With r2SCAN+rVV10, we obtain for one NH3 molecule in SiO₂ glass (at one cell's bottleneck, in a ring of 9 Si and 9 O atoms, centred 2.17 Å from the nearest atom of the undisturbed glass, closest contact H to O 2.05 Å, at the transition state) (remark: a learned potential made the glass) a 7th highest harmonic frequency of the guest (host atoms fixed) of 580 cm⁻¹, a 8th highest harmonic frequency of the guest (host atoms fixed) of 520 cm⁻¹, a 9th highest harmonic frequency of the guest (host atoms fixed) of 320 cm⁻¹, a 10th highest harmonic frequency of the guest (host atoms fixed) of 290 cm⁻¹ and a 11th highest harmonic frequency of the guest (host atoms fixed) of 260 cm⁻¹.

Calculations on an O atom (bonded to 2 Ga and 1 Zn; 2.81 Å from the defect) at an O vacancy holding two H (charge +2; as one H on metal and a hydroxyl; the missing O was bonded to 1 In and 2 Ga; nearest metals Ga at 1.7 Å, In at 2.2 Å, Ga at 2.5 Å, Zn at 3.0 Å and Ga at 3.5 Å) in amorphous InGaZnO4 of low density (5.53 g/cm³) with HSE06 on r2SCAN geometries (remark: such values missed their lab check; a learned potential made the glass) yield a ¹⁷O quadrupole coupling C_Q (eQV_zz/h) of 5.02 MHz.